DFT results

PET-OMAD-S+D3(BJ) (machine-learned potential) predicts that ordered InTe0.5Se0.5 (R3m) (remark: without LO-TO splitting) has a maximum zone-center phonon frequency (no LO-TO splitting) of 214 cm-1.